When CsAg2F5 (C2/c, no. 15) (element: Ag) is calculated with r²SCAN+U+V (U and V by linear response), the maximum local magnetic moment (r2SCAN+U+V) is 0.59 μB.
When TiMoBr6 (P4_2/m, no. 84) (transition: Néel) is calculated with r²SCAN+U linear response, the T_N^MFA (linear response) is 458 K, the Curie-Weiss temperature from linear response is -180 K and the width of the magnon spectrum calculated by linear response is 307 meV.
We ran GGA-PBE on La2Au2Pb (P4/mbm, no. 127) and found that its mass per unit volume is 10.54 g/cm3, its decomposition energy ΔEd (compound minus competing phases) is -29 meV/atom, its cohesive energy per atom is 4.31 eV atom⁻¹ and its density of states at the Fermi energy is 0.62 per eV per atom.
When K4NiP2 (R-3m) (double counting: following, kelvin: 1200) is calculated with PBEsol+DMFT at 1200 K, the magnetic-ion character at the poorer band edge in DMFT, set to 0 if gapless or if a wide band determines the gap is 0.0 %.
When Na2FeO3 (C2, no. 5) is calculated with r²SCAN+U, the calculated energy band gap is 0.87 eV.
We ran GGA-PBE on Y2Fe3Co (P6_3/mmc, no. 194) and found that its mass per unit volume is 6.93 g/cm3, its decomposition energy ΔEd (compound minus competing phases) is 13 meV/atom, its cohesive energy per atom is 4.79 eV atom⁻¹ and its density of states at the Fermi energy is 0.82 per eV per atom.
When cesium hexafluoroaurate(V) (CsAuF6) (F-43m, no. 216) (anion: F) is calculated with r²SCAN, the hydrolysis reaction energy ΔE for HF generation is -1.56 eV per H₂O.
We ran r²SCAN+U on sodium manganese trichloride (NaMnCl3) (R3c, no. 161) and found that its maximum magnetic moment on an individual atom is 4.48 μB, its magnetisation μ0M is 0.00 T and its magnetic energy difference ΔE = E_other − EFM (lowest-energy other order) is -26 meV per magnetic atom.
We ran r²SCAN on cubic LaAlO3 (Pm-3m) and found that its ΔHf is -3.62 eV atom⁻¹. As measured, La2Al2O6 (R-3c) has a formation enthalpy of -3588 kJ/mol, or -3.7185 eV/atom (298 K).
When Ba3Rh4Ge4 (I-43m, no. 217) is calculated with GGA-PBE, the ΔHf is -0.64 eV atom⁻¹.
When Y3Mn2N5 (Immm) is calculated with r²SCAN, the shear elastic modulus is 115 GPa and the E-modulus is 283 GPa.
We ran r²SCAN+U on LiV4O8 (Pm, no. 6) and found that its ΔHf is -2.45 eV atom⁻¹.